formula; theory; surface formation energy [J/m^2]
(101)-oriented weberite-type TaHo₃O₇ surface; r²SCAN; 1.0